{"compound": "hexagonal gallium nitride", "system": "Mn incorporated on the Ga sublattice paired with Ge incorporated on the Ga sublattice, charge +1, spin 2, about C1 symmetry, nucleus: Mn with 4 N at 1.92 to 2.08 Å, part of the defect and with the most spin", "method": "r2SCAN on HSE06 geometries", "remark": "transition-metal guests' couplings missed their lab check; the orbital term is left out, and may be large", "isotropic hyperfine constant a of ⁵⁵Mn [MHz]": -66.5, "⁵⁵Mn anisotropic hyperfine coupling b (A∥ = a + 2b) [MHz]": -24.9}
{"compound": "rutile titanium dioxide", "space_group": "P4₂/mnm", "system": "Mn incorporated on the Ti sublattice, charge 0, spin 3/2, about D2h symmetry, nucleus: Mn with 6 O at 1.90 to 1.93 Å, part of the defect and with the most spin", "method": "r2SCAN on HSE06 geometries", "remark": "transition-metal guests' couplings missed their lab check; the orbital term is left out, and may be large", "isotropic hyperfine constant a of ⁵⁵Mn [MHz]": -112, "⁵⁵Mn anisotropic hyperfine coupling b (A∥ = a + 2b) [MHz]": 2.07}